DFT results

[detailed balance with unit sticking on r2SCAN+rVV10//rev-vdW-DF2] SiI₂(ads) on Si-terminated TiSi₂(111), C54 phase (remark: the same calculation in rev-vdW-DF2 missed its lab check on binding energies; some starts fell apart, so it may be short-lived): log10 k_des(200 °C) in s⁻¹ = -7.7, log10 k_des(300 °C) in s⁻¹ = -3.4, log10 k_des(400 °C) in s⁻¹ = -0.4
[detailed balance with unit sticking on r2SCAN+rVV10//rev-vdW-DF2] Al(C2H5)3 adsorbed on Al-terminated Al3Ta(110) (remark: the same calculation in rev-vdW-DF2 missed its lab check on binding energies; some starts fell apart, so it may be short-lived): log10 k_des(200 °C) in s⁻¹ = 2.5, log10 k_des(300 °C) in s⁻¹ = 5.4, log10 k_des(400 °C) in s⁻¹ = 7.3
[detailed balance with unit sticking on optB88-vdW//rev-vdW-DF2] atomic F adsorbed on Al-terminated θ-CuAl2(001) (remark: the same calculation in rev-vdW-DF2 missed its lab check on binding energies): log10 k_des(200 °C) in s⁻¹ = -45.6, log10 k_des(300 °C) in s⁻¹ = -35.2, log10 k_des(400 °C) in s⁻¹ = -27.9
[detailed balance with unit sticking on rev-vdW-DF2] C₂H₂ on Co(0001) (remark: this method missed its lab check on binding energies): log10 k_des(200 °C) in s⁻¹ = -14.0, log10 k_des(300 °C) in s⁻¹ = -8.7, log10 k_des(400 °C) in s⁻¹ = -4.9